First-principles data

Task: estimate the PBE+D3(BJ) result for a neutral Se-on-W antisite (next to 6 Se) in WMoSe3Te [P3m1] (36-atom cell).
Answer: net spin moment of the cell 0.082 μB and largest spin moment on one atom 0.027 μB

Q: What does DFT (PBEsol) give for a neutral Si-on-Mg antisite defect in beta-Mg2Si (cell size N_atoms = 24) (remark: doubtful)?
A: The net spin moment of the cell is 0.000 μB.

Task: estimate the DFT (PBE) result for a substitutional N impurity at the O site (site 1 of 4) in PbSrGeO4 [P2_12_12_1] (1/16 substitution).
Answer: net spin moment of the cell 1 μB

Task: estimate the HSE03 result for Sn substituting for Sb in a sheet of BiSbTe3 (1 in 4) (remark: doubtful: a missing or small moment may come from starting with too little spin, or none).
Answer: net spin moment of the cell 0.000 μB and largest spin moment on one atom 0.000 μB

Q: What does PBE+D2 give for the neutral Zn vacancy in Zn2SiO4 phase II (cell size N_atoms = 28)?
A: The net spin moment of the cell is 2 μB and the largest spin moment on one atom is 0.192 μB.

Task: estimate the DFT (PBE) result for the neutral Si vacancy (next to 1 C) in GeSiCSn [P3m1] (cell size N_atoms = 32) (remark: doubtful).
Answer: net spin moment of the cell 0.320 μB and largest spin moment on one atom 0.248 μB

Q: What does DFT-LDA give for neutral interstitial O in manganese selenide MnSe [P-3m1] (cell size N_atoms = 36) (remark: doubtful)?
A: The net spin moment of the cell is 0.417 μB and the largest spin moment on one atom is 4.278 μB.

Task: estimate the DFT (PBE) result for a substitutional S impurity at the As site in loellingite FeAs2 (1/16 substitution).
Answer: net spin moment of the cell 0.983 μB and largest spin moment on one atom 0.442 μB

Q: What does DFT (PBEsol) give for In substituting for Sn (site 2 of 2) in PbSn2C3 [P3m1] (1 in 8) (remark: doubtful)?
A: The net spin moment of the cell is 0.191 μB and the largest spin moment on one atom is 0.010 μB.

Q: What does DFT (PBE) give for the neutral N vacancy (next to 1 Sc and 5 Y) in scandium yttrium nitride Sc3Y2N5 [I4/mmm] (cell size N_atoms = 50) (remark: doubtful)?
A: The net spin moment of the cell is 0.353 μB and the largest spin moment on one atom is 0.008 μB.

Q: What does r²SCAN+rVV10 give for a substitutional O impurity at the F site in ordered Sr0.25Ca0.75F2 [Pm-3m] (with 12.5% oxygen)?
A: The net spin moment of the cell is 1 μB and the largest spin moment on one atom is 0.728 μB.

Task: estimate the PBE+D3(BJ) result for a neutral N vacancy in wurtzite AlN [P63mc] (under +2.4% of biaxial strain in the (0001) plane, 48-atom cell).
Answer: net spin moment of the cell 0.999 μB and largest spin moment on one atom 0.046 μB

Task: estimate the r²SCAN+D3(BJ)-ATM result for the neutral Si vacancy in α-quartz SiO2 (cell size N_atoms = 27).
Answer: net spin moment of the cell 4 μB and largest spin moment on one atom 0.775 μB

Q: What does DFT (PBEsol) give for a substitutional As impurity at the S site in barium lead sulfide BaPbS2 [R-3m] (1/14 substitution)?
A: The net spin moment of the cell is 0.998 μB and the largest spin moment on one atom is 0.188 μB.

Q: What does DFT (PBEsol) give for a substitutional La impurity at the Hf site in hafnium titanium vanadium oxide HfTi2VO8 [P2] (1/4 substitution)?
A: The net spin moment of the cell is 3 μB and the largest spin moment on one atom is 0.641 μB.

Task: estimate the r²SCAN+D3(BJ)-ATM result for a substitutional Zn impurity at the In site in InScSi2O7 [C2] (1/4 substitution).
Answer: net spin moment of the cell 1 μB and largest spin moment on one atom 0.140 μB

Q: What does BLYP give for a substitutional S impurity at the P site in B2PN [P-4m2] (with 12.5% sulfur) (remark: doubtful)?
A: The net spin moment of the cell is 0.003 μB and the largest spin moment on one atom is 0.000 μB.

Q: What does DFT (PBE) give for the neutral H vacancy (3-fold site) in lithium scandium cobalt hydride LiScCoH5 [P4/nmm] (cell size N_atoms = 32) (remark: doubtful: the moment doesn't fit the electron count, so bands are partly filled on this k-mesh)?
A: The net spin moment of the cell is 0.778 μB and the largest spin moment on one atom is 0.204 μB.

Q: What does DFT (PBE) give for the neutral Ta vacancy in tantalum niobium oxide TaNbO5 [C2/m] (cell size N_atoms = 28) (remark: doubtful: the moment doesn't fit the electron count, so bands are partly filled on this k-mesh)?
A: The net spin moment of the cell is 0.786 μB and the largest spin moment on one atom is 0.401 μB.

Q: What does DFT (PBEsol) give for neutral interstitial Li in antifluorite K2S (cell size N_atoms = 24) (remark: doubtful)?
A: The net spin moment of the cell is 0.111 μB and the largest spin moment on one atom is 0.001 μB.

Q: What does PBE+D3(BJ) give for the neutral H vacancy in lithium hydride LiH [R-3m] ((111)-oriented, in-plane biaxial strain of -2.4%, supercell size 54 atoms)?
A: The net spin moment of the cell is 1 μB and the largest spin moment on one atom is 0.033 μB.

Q: What does rSCAN give for a substitutional W impurity at the Ta site in scandium tantalum oxide ScTaO4 [Cmmm] (biaxial ε∥ = -3% on (100) ≡ {110}_tet, doping level 1/4) (remark: doubtful)?
A: The net spin moment of the cell is 1 μB and the largest spin moment on one atom is 0.754 μB.

Task: estimate the revTPSS result for a substitutional B impurity at the Si site in ordered Sn0.5Si0.5O2 [Pc] (1/4 substitution).
Answer: net spin moment of the cell 1 μB and largest spin moment on one atom 0.466 μB

Task: estimate the r2SCAN meta-GGA result for N substituting for O (4-fold site) in fergusonite YNbO4 [C2/c] (12.5% N).
Answer: net spin moment of the cell 1 μB and largest spin moment on one atom 0.596 μB

Q: What does DFT (PBE) give for a neutral B self-interstitial in cristobalite-type BPO4 [I-4] (cell size N_atoms = 30)?
A: The net spin moment of the cell is 1 μB and the largest spin moment on one atom is 0.239 μB.

Q: What does DFT (PBE) give for Zn substituting for Al in CsAlO2 [Fd-3m] (1 in 8)?
A: The net spin moment of the cell is 1 μB and the largest spin moment on one atom is 0.132 μB.

Q: What does DFT-LDA give for Cl substituting for Se in SiSe2 [C2/c] (1 in 24) (remark: doubtful)?
A: The net spin moment of the cell is 0.000 μB and the largest spin moment on one atom is 0.000 μB.

Q: What does DFT (PBE) give for the neutral Cd vacancy (site 1 of 2) in cadmium zinc telluride Cd2ZnTe3 [P3m1] (cell size N_atoms = 24) (remark: doubtful: the moment doesn't fit the electron count, so bands are partly filled on this k-mesh)?
A: The net spin moment of the cell is 0.740 μB and the largest spin moment on one atom is 0.059 μB.

Q: What does r2SCAN meta-GGA give for a neutral Al-on-As antisite defect (site 1 of 2) in ordered In0.2Al0.8P0.6As0.4 [Cm] (cell size N_atoms = 30) (remark: doubtful: the moment doesn't fit the electron count, so bands are partly filled on this k-mesh)?
A: The net spin moment of the cell is 1.554 μB and the largest spin moment on one atom is 0.140 μB.

Task: estimate the r2SCAN meta-GGA result for a substitutional Ti impurity at the Y site in lithium yttrium sulfide LiYS2 [R-3m] (with 25% titanium).
Answer: net spin moment of the cell 1 μB and largest spin moment on one atom 0.756 μB

Task: estimate the DFT (PBEsol) result for the neutral Zn vacancy in ordered Zn2Sn0.5Si0.5O4 [F-43m] (cell size N_atoms = 28) (remark: doubtful: the moment doesn't fit the electron count, so bands are partly filled on this k-mesh).
Answer: net spin moment of the cell 1.113 μB and largest spin moment on one atom 0.131 μB

Q: What does r2SCAN meta-GGA give for the neutral Mg vacancy (site 2 of 2) in ordered Cd0.25Mg0.5Zn0.25O [Pm] (cell size N_atoms = 32)?
A: The net spin moment of the cell is 2 μB and the largest spin moment on one atom is 0.417 μB.